Compound  Symmetry  Functional  Remark  ΔE_mix vs. P42/nmc HfO₂ and P42/nmc ZrO₂ [meV per atom]
HfZrO4  I41/a  optB88-vdW  doubtful: it includes the strain energy of another functional's geometry  1.537
Hf3ZrO8  I-42m  PBE+rVV10L  doubtful: it includes the strain energy of another functional's geometry  0.496